Calculated properties

Q: What does r²SCAN+U give for NaCrSnF6 (sodium chromium tin fluoride) (space group P-31c)?
A: The effective mass of electrons is 2.40 m0.